Calculated properties

Calculations on YURh4B4C2 in Cmmm, no. 65 with DFT-PBEsol yield a mixing enthalpy with respect to I4/mmm URh2B2C and I4/mmm YRh2B2C of -1.045 meV atom⁻¹, a Poisson's ratio ν_H in the Hill approximation of 0.381, a longitudinal wave velocity of the polycrystalline aggregate of 5.761 km/s, a transverse wave speed c_T in a polycrystalline solid of 2.522 km/s and a Debye temperature derived from elastic moduli of 371.0 K.